- orthorhombic Ru3Sb (Pmmn): SCAN (remark: doubtful: it includes the strain energy of another functional's geometry) formation enthalpy 0.18 eV per atom
- MgCd2PbO4 (Amm2): LDA (remark: doubtful: it includes the strain energy of another functional's geometry) formation enthalpy -1.54 eV per atom
- tetragonal Cu2HfS4Zn (I-4): PBEsol formation enthalpy -0.80 eV per atom
- BaTaAu4Al4 (P4mm): PET-OMat-S (machine-learned potential) formation enthalpy -0.27 eV per atom
- cubic I3PbTl (Pm-3m): revPBE formation enthalpy -0.62 eV per atom
- monoclinic Br5ClIn6 (C2/m): LAK (remark: doubtful: it includes the strain energy of another functional's geometry) formation enthalpy -1.00 eV per atom
- hexagonal MoN2Zr (P-6m2): PBE (remark: doubtful: it includes the strain energy of another functional's geometry) formation enthalpy -1.04 eV per atom
- monoclinic FeKO8Ti3 (Cm): PBE+U formation enthalpy -3.01 eV per atom